Computed values

clean Ni(111), ordered monolayer of the thiol C11H24OS (R-SH → RS* + ½ H2, R = 11-hydroxyundecyl), 5.5 molecules per square nanometre, with 2 in the computational cell by optB88-vdW on rev-vdW-DF2 geometries (remark: not checked against measurements; noisy by about 0.05 eV) -> bare-surface work function Φ$_0$ 5.39 eV
clean Co(0001), ordered monolayer of the thiol C11H25NS (R-SH → RS* + ½ H2, R = 11-aminoundecyl), 4.76 molecules per square nanometre, with 1 in the computational cell by optB88-vdW on rev-vdW-DF2 geometries (remark: not checked against measurements; noisy by about 0.05 eV) -> bare-surface work function Φ$_0$ 5.24 eV
clean Pd(111), ordered monolayer of the phosphonic acid C18H39O3P (R-PO(OH)2 → RPO3H* + ½ H2, R = octadecyl), 4.36 molecules per square nanometre, with 2 in the computational cell by rev-vdW-DF2 (remark: not checked against measurements; r2SCAN+rVV10's magnetism here may be an artefact) -> bare-surface work function Φ$_0$ 5.57 eV
clean Ir(111), ordered monolayer of the phosphonic acid C6H7O3P (R-PO(OH)2 → RPO3* + H2, R = phenyl), 4.49 molecules per square nanometre, with 2 in the computational cell by rev-vdW-DF2 (remark: not checked against measurements) -> bare-surface work function Φ$_0$ 5.79 eV
bare CoSi2(111), ending in a Si-Co-Si trilayer, ordered monolayer of the thiol C10H5F17S (R-SH → RS* + ½ H2, R = 1H,1H,2H,2H-perfluorodecyl), 2.73 molecules per nm², 1 per cell by optB88-vdW on rev-vdW-DF2 geometries (remark: not checked against measurements; noisy by about 0.05 eV) -> bare-surface work function Φ$_0$ 5.31 eV
clean Pt(111), ordered monolayer of the alkyne C10H18 (R-C≡CH → RCC* + ½ H2, R = octyl), 4.28 molecules per square nanometre, with 2 in the computational cell by optB88-vdW on rev-vdW-DF2 geometries (remark: not checked against measurements; noisy by about 0.05 eV) -> bare-surface work function Φ$_0$ 5.99 eV
unmodified RuAl (110) surface, ordered monolayer of the phosphonic acid C6H7O3P (R-PO(OH)2 → RPO3* + H2, R = phenyl), 3.19 molecules per square nanometre, with 2 in the computational cell by BEEF-vdW on rev-vdW-DF2 geometries (remark: not checked against measurements; r2SCAN+rVV10's magnetism here may be an artefact) -> bare-surface work function Φ$_0$ 4.91 eV
bare Nb(110), ordered monolayer of the carboxylic acid C7H6O2 (R-COOH → RCOO* + ½ H2, R = phenyl), 5.21 molecules per nm², 2 per cell by r²SCAN+rVV10 on rev-vdW-DF2 geometries (remark: not checked against measurements) -> bare-surface work function Φ$_0$ 4.68 eV